First-principles data

## C8H10 (space group P21/c)
r2SCAN+rVV10 results
enthalpy of formation: -0.08 eV atom⁻¹

## In3Nb12Ta (space group Pmmm, orthorhombic)
r2SCAN meta-GGA results
enthalpy of formation: -0.07 eV atom⁻¹

## La6Pt2AuN (space group P21/c)
r2SCAN meta-GGA results
enthalpy of formation: -0.97 eV atom⁻¹

## MnBiO4 (space group Cmmm, orthorhombic)
r2SCAN+U results
enthalpy of formation: -1.41 eV atom⁻¹

## In5Ni (space group Pmma, orthorhombic)
r2SCAN meta-GGA results
enthalpy of formation: -0.07 eV atom⁻¹

## La3Ni3Sb4 (space group I-43d)
r2SCAN meta-GGA results
enthalpy of formation: -0.91 eV atom⁻¹

## PuCs4F10 (space group I4/m, tetragonal)
r2SCAN meta-GGA results
enthalpy of formation: -3.01 eV atom⁻¹

## Au3PtCa2Ge4 (space group P-4m2, tetragonal)
r2SCAN meta-GGA results
enthalpy of formation: -0.52 eV atom⁻¹

## VSrKCl6 (space group P-31c, trigonal)
r2SCAN+U+rVV10 results
enthalpy of formation: -2.08 eV atom⁻¹

## CrSc3Na3O8 (space group R-3m, rhombohedral)
r2SCAN+U results
enthalpy of formation: -2.94 eV atom⁻¹

## MnMg4O5 (space group C2/m, monoclinic)
r2SCAN+U results
enthalpy of formation: -2.81 eV atom⁻¹

## TaAlCa2O6 (space group C2/m, monoclinic)
r2SCAN meta-GGA results
enthalpy of formation: -3.36 eV atom⁻¹

## Pm2LaCs3Te6 (space group C2/m, monoclinic)
r2SCAN+rVV10 results
enthalpy of formation: -1.71 eV atom⁻¹

## GaRu3Nb2 (space group Cmmm, orthorhombic)
r2SCAN meta-GGA results
enthalpy of formation: -0.40 eV atom⁻¹

## Ag4Pd3Sc2 (space group C2/m, monoclinic)
r2SCAN meta-GGA results
enthalpy of formation: -0.46 eV atom⁻¹

## Na5At4Cl (space group I4/mmm, tetragonal)
r2SCAN+rVV10 results
enthalpy of formation: -1.40 eV atom⁻¹

## LuWO4Cl (space group C2/m)
r2SCAN meta-GGA results
enthalpy of formation: -2.79 eV atom⁻¹

## TaFe4Ga (space group F-43m)
r2SCAN meta-GGA results
enthalpy of formation: -0.06 eV atom⁻¹

## Au2NiMgO6 (space group C2/c, monoclinic)
r2SCAN+U results
enthalpy of formation: -0.85 eV atom⁻¹

## Rh5CaAs2 (space group Immm, orthorhombic)
r2SCAN meta-GGA results
enthalpy of formation: -0.56 eV atom⁻¹

## Sn2GaZn (space group P4/mmm, tetragonal)
r2SCAN meta-GGA results
enthalpy of formation: 0.24 eV atom⁻¹

## Cu2MnSnTe2S2 (space group C2)
r2SCAN meta-GGA results
enthalpy of formation: -0.41 eV atom⁻¹

## ZrCsSe2F (space group P2_1/m, monoclinic)
r2SCAN+rVV10 results
enthalpy of formation: -2.27 eV atom⁻¹

## Ca2ScPt4Ge3 (space group P-4m2)
r2SCAN meta-GGA results
enthalpy of formation: -0.96 eV atom⁻¹